The etch step (*Ge)2(*GeCl)GeCl + HCl(g) → (*Ge)(*GeCl)GeCl2 + *GeH (HCl breaking the Ge-Ge back bond) on mono-Cl-terminated Ge(100)-(2×1) (one Cl bonded to each dimer atom) (lateral cell area of 1.28 nm²) was studied in transition-state theory on ωB97M-V//r2SCAN+rVV10 (remark: r2SCAN+rVV10 missed its lab check on barriers), where its log10(rate/s⁻¹) per free site, from the gas at 1 Torr and 25 °C equals -24.3, its log10(rate/s⁻¹) per free site, from the gas at 1 Torr and 250 °C equals -12.7, its log10(rate/s⁻¹) per free site, from the gas at 1 Torr and 600 °C equals -6.4 and its log10 of the rate constant (s⁻¹) from the adsorbed state at 25 °C equals -18.1. Within transition-state theory on r2SCAN+rVV10, the etch step (*Si)GeCl3 + HCl(g) → *SiH + GeCl4(g) (HCl breaking the last Ge-Si back bond) on Si(111), with one H on each top Si atom (1.15 nm² cell) (remark: this method missed its lab check on barriers) is found to have a log10(r/s⁻¹) for barrier crossing per vacant site from the gas at 1 Torr and 25 °C of -32.8, a log10(r/s⁻¹) for barrier crossing per vacant site from the gas at 1 Torr and 250 °C of -17.4, a log10(r/s⁻¹) for barrier crossing per vacant site from the gas at 1 Torr and 600 °C of -9.1, a log10 of the rate constant in s⁻¹ for reaction from the adsorbed state at 25 °C of -27.4 and a log10 of the rate constant in s⁻¹ for reaction from the adsorbed state at 250 °C of -10.6. The reaction SiH2Cl2(g) → SiHCl2* + H* (dissociative adsorption) at the two atoms of one dimer (bare Ge and bare Ge) on clean Si(001)-(2×1) whose top two atomic layers are Ge (2.36 nm² slab cell) was studied in transition-state theory on RPBE//r2SCAN+rVV10 (remark: r2SCAN+rVV10 missed its lab check on barriers), where its log10(rate/s⁻¹) per free site from the gas at 1 Torr, 400 °C equals -5.7, its log10(rate/s⁻¹) per free site from the gas at 1 Torr, 600 °C equals -4.1, its log10(rate/s⁻¹) per free site from the gas at 1 Torr, 800 °C equals -3.0 and its log10(rate/s⁻¹) per free site from the gas at 1 Torr, 1000 °C equals -2.2. The ligand transfer F* + AlCl(CH3)2 → CH3* + AlFCl(CH3), which hands CH3 to a top Si atom (originally bonded to 3 O and 1 F) on amorphous SiO2 with 4.1 F per nm² (1.45 nm² cell) was studied in transition-state theory on ωB97M-V//r2SCAN+rVV10 with a CCSD(T) cluster correction (remark: r2SCAN+rVV10 missed its lab check on barriers; a higher saddle may lie on the way; one patch of a glass that a learned potential made), where its log10(rate/s⁻¹) per free site, from the gas at 1 Torr and 150 °C equals -9.1, its log10(rate/s⁻¹) per free site, from the gas at 1 Torr and 250 °C equals -7.5, its log10(rate/s⁻¹) per free site, from the gas at 1 Torr and 350 °C equals -6.4, its log10 of the rate constant (s⁻¹) from the adsorbed state at 150 °C equals -5.5, its log10 of the rate constant (s⁻¹) from the adsorbed state at 250 °C equals -2.4 and its log10 of the rate constant (s⁻¹) from the adsorbed state at 350 °C equals -0.2. The reaction GeH4(g) → GeH3* + H* (dissociative adsorption) at the two atoms of one dimer (bare Si and bare Si) on clean Si(001)-(2×1) with one subsurface P atom just below the reaction site (2.36 nm² slab cell) was studied in transition-state theory on HSE06-D3(BJ)//r2SCAN+rVV10 (remark: r2SCAN+rVV10 missed its lab check on barriers; its electronic state is in doubt), where its log10(rate/s⁻¹) per free site from the gas at 1 Torr, 400 °C equals 4.1, its log10(rate/s⁻¹) per free site from the gas at 1 Torr, 600 °C equals 3.9, its log10(rate/s⁻¹) per free site from the gas at 1 Torr, 800 °C equals 3.7, its log10(rate/s⁻¹) per free site from the gas at 1 Torr, 1000 °C equals 3.7, its log10 of the rate constant in s⁻¹ from the adsorbed state at 400 °C equals 10.1 and its log10 of the rate constant in s⁻¹ from the adsorbed state at 600 °C equals 10.6. The reaction Si2H6(g) + H* → SiH3* + SiH4(g) (exchange with a surface group; the molecule's Si atom gives one of its own H atoms to the leaving group, and takes the surface's) at a surface Si atom on unrelaxed (coherent) Si$_{0.75}$Ge$_{0.25}$(001)-(2×1) layer with the in-plane lattice of Si, −1.0% strain, H-terminated surface (2.36 nm² slab cell) was studied in transition-state theory on rev-vdW-DF2//r2SCAN+rVV10 (remark: not checked against measurements; one random arrangement of the alloy), where its log10(rate/s⁻¹) per free site from the gas at 1 Torr, 400 °C equals -8.7, its log10(rate/s⁻¹) per free site from the gas at 1 Torr, 600 °C equals -6.1, its log10(rate/s⁻¹) per free site from the gas at 1 Torr, 800 °C equals -4.4, its log10(rate/s⁻¹) per free site from the gas at 1 Torr, 1000 °C equals -3.2, its log10 of the rate constant in s⁻¹ from the adsorbed state at 400 °C equals -0.4 and its log10 of the rate constant in s⁻¹ from the adsorbed state at 600 °C equals 2.6. Within transition-state theory on rev-vdW-DF2//r2SCAN+rVV10, the reaction H2(g) + Cl* → H* + HCl(g) (exchange with a surface group; the two bonds swap partners) at a surface C atom on otherwise H-terminated 4H-SiC(000$\bar{1}$) (C-H at a neighbouring site, 0.98 nm² periodic surface cell) (remark: not checked against measurements) is found to have a log10(rate/s⁻¹) per free site from the gas at 1 Torr, 1100 °C of -3.5, a log10(rate/s⁻¹) per free site from the gas at 1 Torr, 1350 °C of -2.1 and a log10(rate/s⁻¹) per free site from the gas at 1 Torr, 1600 °C of -0.9. Within transition-state theory on ωB97M-V//r2SCAN+rVV10, the reaction H2(g) + CH3* → H* + CH4(g) (exchange with a surface group; the molecule's H atom bonds to the surface group's C atom, and the rest of the molecule stays on the surface) at a surface In atom on otherwise bare InP(001)(2×4) mixed-dimer surface (P-H at a neighbouring site, 2.77 nm² periodic surface cell) (remark: not checked against measurements) is found to have a log10(rate/s⁻¹) per free site from the gas at 1 Torr, 400 °C of -9.7, a log10(rate/s⁻¹) per free site from the gas at 1 Torr, 550 °C of -7.2 and a log10(rate/s⁻¹) per free site from the gas at 1 Torr, 700 °C of -5.5. Within transition-state theory on ωB97M-V//r2SCAN+rVV10, the ligand transfer F* + SiCl2(CH3)2 → Cl* + SiFCl(CH3)2, which hands Cl to a top Zn atom (originally bonded to 5 F) on (110) facet of ZnF$_2$ (lateral cell area of 1.65 nm²) (remark: r2SCAN+rVV10 missed its lab check on barriers) is found to have a log10(rate/s⁻¹) per free site, from the gas at 1 Torr and 250 °C of 1.7, a log10(rate/s⁻¹) per free site, from the gas at 1 Torr and 350 °C of 1.5, a log10 of the rate constant (s⁻¹) from the adsorbed state at 150 °C of 2.1, a log10 of the rate constant (s⁻¹) from the adsorbed state at 250 °C of 3.9 and a log10 of the rate constant (s⁻¹) from the adsorbed state at 350 °C of 5.2. Within transition-state theory on ωB97M-V//r2SCAN+rVV10, the reaction PH3(g) → PH2* + H* (dissociative adsorption; PH2 goes to the Ga atom and H to the As atom) at two bonded surface atoms (bare Ga and bare As) on bare Al$_{0.5}$Ga$_{0.5}$As(110) (1.36 nm² slab cell) (remark: r2SCAN+rVV10 missed its lab check on barriers; one random arrangement of the alloy) is found to have a log10(rate/s⁻¹) per free site from the gas at 1 Torr, 400 °C of -4.4, a log10(rate/s⁻¹) per free site from the gas at 1 Torr, 550 °C of -3.1, a log10(rate/s⁻¹) per free site from the gas at 1 Torr, 700 °C of -2.2, a log10 of the rate constant in s⁻¹ from the adsorbed state at 400 °C of 0.4, a log10 of the rate constant in s⁻¹ from the adsorbed state at 550 °C of 2.6 and a log10 of the rate constant in s⁻¹ from the adsorbed state at 700 °C of 4.1. The etch step CF4(g) → CF3 (on 1 O and 1 Sr) + F (on 4 Sr and 1 Ti) (CF4 breaking its C-F bond) on bare SrO-terminated tetragonal SrTiO$_3$(001) (lateral cell area of 1.21 nm²) was studied in transition-state theory on ωB97M-V//r2SCAN+rVV10 (remark: not checked against measurements), where its log10(rate/s⁻¹) per free site, from the gas at 1 Torr and 25 °C equals -21.6, its log10(rate/s⁻¹) per free site, from the gas at 1 Torr and 250 °C equals -11.3, its log10(rate/s⁻¹) per free site, from the gas at 1 Torr and 600 °C equals -5.6, its log10 of the rate constant (s⁻¹) from the adsorbed state at 25 °C equals -15.5, its log10 of the rate constant (s⁻¹) from the adsorbed state at 250 °C equals -3.7 and its log10 of the rate constant (s⁻¹) from the adsorbed state at 600 °C equals 2.7. The etch step SF6(g) → 3 F (each on 1 Ru) + SF3 (near the surface, with no covalent bond to it), where the SF3 is held as a cation (SF6 breaking its S-F bond) on bare Ru(0001) (1.01 nm² cell) was studied in transition-state theory on RPBE//r2SCAN+rVV10 (remark: not checked against measurements), where its log10(rate/s⁻¹) per free site, from the gas at 1 Torr and 250 °C equals -2.5 and its log10(rate/s⁻¹) per free site, from the gas at 1 Torr and 600 °C equals 0.2. Within transition-state theory on rev-vdW-DF2//r2SCAN+rVV10, the reaction H2(g) + CH3* → H* + CH4(g) (exchange with a surface group; the molecule's H atom bonds to the surface group's C atom, and the rest of the molecule stays on the surface) at a surface Ga atom on otherwise adsorbate-free GaN(11$\bar{2}$0) surface (N-H at a neighbouring site, 1.14 nm² periodic surface cell) (remark: not checked against measurements) is found to have a log10(rate/s⁻¹) per free site from the gas at 1 Torr, 700 °C of -2.6, a log10(rate/s⁻¹) per free site from the gas at 1 Torr, 900 °C of -1.6 and a log10(rate/s⁻¹) per free site from the gas at 1 Torr, 1100 °C of -0.9. The etch step (*N)3Si(NH2) + H2O(g) → (*N)3Si(OH) + NH3(g) (H2O replacing NH2) on a-Si$_3$N$_4$ surface at coverages of 4.3 nm⁻² for NH$_2$ and 4.3 nm⁻² for NH (four-coordinate Si site, Si-N = 1.73/1.73/1.79/1.79 Å in the initial state, 1.73 Å bond dissociates, 1.16 nm² periodic cell) was studied in transition-state theory on HSE06-D3(BJ)//r2SCAN+rVV10 (remark: r2SCAN+rVV10 missed its lab check on barriers; its edge-sharing tetrahedra may be unusually reactive; one patch of a glass that a learned potential made; one site of one small amorphous model; the surface is metastable, as it has a lower form), where its log10(r/s⁻¹) for barrier crossing per vacant site from the gas at 1 Torr and 250 °C equals -5.0, its log10(r/s⁻¹) for barrier crossing per vacant site from the gas at 1 Torr and 600 °C equals -2.4, its log10 of the rate constant in s⁻¹ for reaction from the adsorbed state at 25 °C equals -10.9, its log10 of the rate constant in s⁻¹ for reaction from the adsorbed state at 250 °C equals -1.0 and its log10 of the rate constant in s⁻¹ for reaction from the adsorbed state at 600 °C equals 4.2. Within transition-state theory on RPBE//r2SCAN+rVV10, the ligand transfer F* + NbCl5 → Cl* + NbFCl4, which hands Cl to a top Hf atom (originally bonded to 5 F and 1 O) on amorphous-phase HfO$_2$, θ(F) = 6.7 nm⁻² (lateral cell area of 1.19 nm²) (remark: r2SCAN+rVV10 missed its lab check on barriers; a higher saddle may lie on the way; a lower path may exist; one patch of a glass that a learned potential made; the barrier may be largely the molecule's release from another site; the products lie above the transition state; the surface is metastable, as it has a lower form) is found to have a log10(rate/s⁻¹) per free site, from the gas at 1 Torr and 150 °C of -15.7, a log10(rate/s⁻¹) per free site, from the gas at 1 Torr and 250 °C of -12.9 and a log10(rate/s⁻¹) per free site, from the gas at 1 Torr and 350 °C of -10.9. Within transition-state theory on r2SCAN+rVV10, the reaction O-InMe2* + H2O → O-InMe(OH)* + CH4 (co-reactant's ligand exchange; following O-H* + InMe3 → O-InMe2* + CH4; the grafted In is bonded to one O and one OH of the surface) on hydroxylated bixbyite In2O3(111), with 3.4 bridging OH per nm² (1.78 nm² cell) (remark: this method missed its lab check on barriers; a higher saddle may lie on the way; the barrier may be largely the molecule's release from another site) is found to have a log10(rate/s⁻¹) per free site from the gas at 1 Torr, 300 °C of -0.6, a log10(rate/s⁻¹) per free site from the gas at 1 Torr, 400 °C of -0.1, a log10 of the rate constant in s⁻¹ from the adsorbed state at 100 °C of -5.2, a log10 of the rate constant in s⁻¹ from the adsorbed state at 200 °C of -1.3, a log10 of the rate constant in s⁻¹ from the adsorbed state at 300 °C of 1.3 and a log10 of the rate constant in s⁻¹ from the adsorbed state at 400 °C of 3.1.